Calculated properties

When an O atom (neighbours In at 2.13 Å (which has 5 O), In at 2.16 Å (5 O), In at 2.18 Å (6 O), In at 2.28 Å (5 O); 2.53 Å from the defect) at an O vacancy holding one H (charge +1; as H on metal; the missing O was bonded to 4 In; nearest metals In at 2.0 Å, In at 2.1 Å, In at 2.2 Å, In at 2.9 Å and In at 3.5 Å) in amorphous In2O3 is calculated with HSE06 ΔSCF on r2SCAN geometries (remark: not checked against measurements; a learned potential made the glass; without the cell's charged background, about 0.2 eV higher per unit of positive charge), the O 1s XPS binding energy shift vs. the mean over O atoms in the defect-free film is 0.32 eV.
When an O atom (neighbours Ga at 1.81 Å (which has 4 O), Ga at 1.87 Å (4 O), Ga at 1.95 Å (5 O); 3.78 Å from the defect) at an O vacancy holding one H (charge -1; as H on metal; the missing O was bonded to 2 Ga and 1 Zn; nearest metals Zn at 1.8 Å, Ga at 1.8 Å, Ga at 2.4 Å, Ga at 3.0 Å and Ga at 3.2 Å) in amorphous Ga-Zn mixed oxide with a molar Ga-to-Zn ratio of 2:1 is calculated with r2SCAN ΔSCF (remark: not checked against measurements; a learned potential made the glass; it may ionize in a larger cell; metals trap two of the electrons; without the cell's charged background, about 0.2 eV higher per unit of positive charge), the O 1s XPS binding energy shift vs. the mean over O atoms in the defect-free film is 0.21 eV.